{"formula": "ordered Zr₀.₅Ti₀.₅N", "sg": "P4/mmm", "xc": "PET-OMAD-S (machine-learned potential)", "bulk modulus B [GPa]": 256}
{"formula": "cubic BP", "case": "+1.2% (001) biaxial strain", "measured": "unstrained BP (zinc blende, F-43m): band gap = 2.0 eV", "xc": "PBEsol+D3(BJ)", "calculated energy band gap [eV]": 0.84}